rev-vdW-DF2 gives Ta(CH3NCH2) adsorbed on Si-terminated TaSi2(10-12) a minimum bond length from adsorbed-species tantalum to surface silicon of 2.55 Å, a nearest-neighbour distance from adsorbate Ta to surface Ta of 2.97 Å, a minimum bond length from adsorbed-species carbon to surface silicon of 1.94 Å, a r_max(C–H), adsorbate-internal bonds of 1.11 Å, an internal Ta-N bond length of the adsorbate of 2.00 Å and a r_max(C–N), adsorbate-internal bonds of 1.47 Å.